According to LDA, MgCaS$_2$ (Imma) has a mean electron mass of 0.26 electron masses.

According to r²SCAN+rVV10, GeSi7C8 (R3m) (+1.6% biaxial strain in the (0001) plane) has a mean electron mass of 0.43 electron masses.

At the PBEsol level, AgBS$_2$ (I$\bar{4}$2d) shows a mean electron mass of 0.37 electron masses.

According to PBE+D3(BJ), MoWS$_3$Se (P3m1) (+2% (0001) biaxial strain) has a mean electron mass of 0.43 electron masses.